DFT results

[PBEsol] Sr2ZrHfO6 (Pmm2): calculated minimum direct energy gap = 3.833 eV
[MACE-MPA-0 (machine-learned potential)] Ni₃Pt₃Pd₂ (Pmmm): average volume per atom = 13.9 Å³/atom
[PBEsol] HfNbTi2O8 (Cmm2): magnetic moment = 0.07 μB per atom
[PBE] ordered LiZn₀.₅Cd₀.₅P (P4̄m2), -2% uniaxial strain parallel to [100]: min. optical phonon freq. at Γ (imag. as negative) = 85.47 1/cm